First-principles data

r²SCAN gives monoclinic Hg<sub>2</sub>Al<sub>3</sub>GaSe<sub>4</sub> in Cm an E<sub>f</sub> of -0.61 eV per atom.
N12 gives tetragonal Na<sub>2</sub>HgSe<sub>2</sub> in I4/mmm an E<sub>f</sub> of -0.64 eV per atom.
GGA-PBEsol predicts that trigonal InAl<sub>3</sub>P<sub>3</sub>Sb in P3m1 has an E<sub>f</sub> of -0.31 eV per atom.
r2SCAN+SOC gives monoclinic HfZrPtS<sub>6</sub> in Cm (remark: doubtful: it includes the strain energy of another functional's geometry) an E<sub>f</sub> of -1.31 eV per atom.
MACE-MPA-0 (machine-learned potential) predicts that BaCd2O3 in P-3m1 has an E<sub>f</sub> of -1.56 eV per atom.
RPA@r2SCAN predicts that KCoSe2 in R3m has an E<sub>f</sub> of -0.69 eV per atom.
HSE predicts that tetragonal Ta<sub>3</sub>Mo<sub>2</sub>Rh in P4/mmm (remark: doubtful: it includes the strain energy of another functional's geometry) has an E<sub>f</sub> of -0.39 eV per atom.
WC predicts that Pb2Te5 in C2/m (remark: doubtful: it includes the strain energy of another functional's geometry) has an E<sub>f</sub> of -0.05 eV per atom.